Calculations on an Al atom (in C2H6Al; bonded to 2 C, and to 2 Si of the surface) of reacted AlMe3 (split into C2H6Al (on Si) and CH3 (on Si)) on clean (100) surface of silicon with p(2×2) ordering of buckled dimers (adsorption density 0.85 nm⁻²) with HSE06 ΔSCF on r²SCAN+rVV10 geometries (remark: its lab check passed, but had no case like this; its calibration, in a metal, may not carry over; other products may be lower) yield a core-level Al 2p3/2 binding energy (from the vacuum level of the adsorbate-free surface, calibrated to one measured line) of 77.23 eV.